Simulation summary

Ni3C in R-3c; r²SCAN+rVV10; volume per atom: 9.5 Å³/atom
SrOBr in C2/m, constrained to the CaOBr lattice; r²SCAN+D3(BJ) (remark: without LO-TO splitting); highest-frequency Γ mode without LO–TO splitting: 905 cm-1
CdHgZn₂O₄ in R3m; SevenNet-0 (machine-learned potential); volume per atom: 14.9 Å³/atom
CaAs2 in P21/m; PET-OMat-S (machine-learned potential) (remark: without LO-TO splitting); highest-frequency Γ mode without LO–TO splitting: 227 cm-1
Ba₂LiAuO₄ in P4/mmm; CAM-B3LYP; B_0: 86 GPa
Au₄CuSn₃ in Pmm2; DFT-PBEsol (remark: without LO-TO splitting); highest-frequency Γ mode without LO–TO splitting: 181 cm-1
IrCuAl₂ in Cmme; r²SCAN+D3(BJ); volume per atom: 13.1 Å³/atom
Cd5SSeTe3 in R3m, +0.8% uniaxial strain along [0001]; mTASK; calculated direct gap E_g,dir: 1.545 eV
ZrPd₂Ga in P6₃/mmc; hybrid DFT (HSE06); volume per atom: 17.0 Å³/atom
Zn2GeO4 in I-42m; DFT-PBEsol; heat of formation: -1.57 eV atom⁻¹
YRu2P2 in I4/mmm; SevenNet-0 (machine-learned potential); heat of formation: -1.06 eV atom⁻¹
Ti₃V₃Al₂C₄ in P3̄m1; PET-MAD-S 1.6 (machine-learned potential); elastic stiffness constant C44: 144.7 GPa; ν_H: 0.169; longitudinal wave velocity of the polycrystalline aggregate: 8.523 km s⁻¹; polycrystalline transverse sound velocity: 5.380 km s⁻¹; elastic Debye temperature θ_D: 774.5 K
3R-copper gallium oxide, biaxially strained by -0.5% in the (101̄0) plane; DFT-PBEsol; softest optical mode frequency at q = 0 (negative if unstable): 130.2 cm-1
ScInN₂ in R3m, +0.75% [0001] uniaxial strain; hybrid DFT (HSE06); calculated direct gap E_g,dir: 2.269 eV
SnGe₃ in P3m1, -3% [112̄0] uniaxial strain; r²SCAN+D3(BJ); D(E) averaged from about 0.2 eV below to about 0.2 eV above E_F: 0.058 states/eV per atom
RbK₂Ag₃Sb₂ in R3̄m; DFT-PBEsol; elastic stiffness constant C44: 13.69 GPa; highest Γ-point phonon frequency of the simulation cell: 206.0 cm-1; enthalpy of mixing ΔH_mix from the R3̄m end members K₃Ag₃Sb₂ and Rb₃Ag₃Sb₂: -12.24 meV/atom; ν_H: 0.270; longitudinal wave velocity of the polycrystalline aggregate: 2.759 km s⁻¹; polycrystalline transverse sound velocity: 1.550 km s⁻¹
L12 titanium trialuminide in Pm3̄m, -0.5% [110] uniaxial strain; PET-OMAD-S (machine-learned potential); strain energy per atom: 0.153 meV/atom; tension-positive uniaxial stress: -0.698 GPa
Ge₅C in P6̄m2; DFT-PBEsol; softest optical mode frequency at q = 0 (negative if unstable): 40.65 cm-1
SrPd₂SiP in I4mm; HSE12 (remark: without LO-TO splitting); highest-frequency Γ mode without LO–TO splitting: 340 cm-1
Pb₃Sn₃S₄Se₂ in P3m1, +1% [0001] uniaxial strain; B3PW91; calculated electronic band gap: 0.93 eV
CaMgIn₄O₈ in Pm; DFT (r2SCAN) (remark: doubtful: two programs disagree under PBEsol); directional harmonic mean hole mass ⟨1/m_h*⟩⁻¹: 2.507 m₀
Ca₂HfZrSb₄ in P2/m; AM05; D(E) averaged from about 0.2 eV below to about 0.2 eV above E_F: 0.231 states/eV per atom
Ba₂In₃Ge in R3̄m; DFT-PBEsol (remark: without LO-TO splitting); highest-frequency Γ mode without LO–TO splitting: 161 cm-1
Ga₂SeS in R3m; rVV10; calculated direct gap E_g,dir: 0.551 eV
Ta₅Pt in C2/m; DFT (r2SCAN); calculated electronic band gap: 0.00 eV
MgRuCuSi in F4̄3m; SCAN; volume per atom: 12.8 Å³/atom
Be2CdZnO4 in P3m1; DFT (r2SCAN) (remark: doubtful); static dielectric constant: 12.3
Mg₃Hg₃Zn₂O₈ in P4mm, constrained to the Mg₃Cd₃Zn₂O₈ lattice; mTASK; calculated electronic band gap: 0.00 eV
Ag₂HgSnS₃Se in Cm, +2% [010] uniaxial strain; r²SCAN+SOC; volume per atom: 25.6 Å³/atom
La₃SnO in Pm3̄m, biaxially strained by +1.6% in the (001) plane; hybrid DFT (HSE06); D(E) averaged from about 0.2 eV below to about 0.2 eV above E_F: 0.787 states/eV per atom; strain energy per atom: 5.246 meV/atom; mean in-plane stress σ_∥ (positive = tensile): 2.043 GPa
CaGa₂Te₄ in Cccm; PET-OMat-S (machine-learned potential); heat of formation: -0.69 eV atom⁻¹
Bi2S2Te in C2/m; rVV10 (remark: doubtful: it relaxed to a cell whose proportions differ from the given one's by over 8%); softest optical mode frequency at q = 0 (negative if unstable): 42.59 cm-1